Computed values

## ZrTiN (Cmmm)
RPA@r²SCAN results
E_mix (ref. Zr2N and Ti2N, both Pnnm): 24.80 meV per atom